| Crystal | System | Method | TS bond distance of the Br–Br bond cleaved in the reaction [angstrom] |
|---|---|---|---|
| clean bixbyite-type In₂O₃(111) | etch step Br2(g) → Br (on 1 O) + Br (on 2 In) (Br2 breaking its Br-Br bond), simulation box with 1.78 nm² in-plane area | r²SCAN+rVV10 | 2.69 |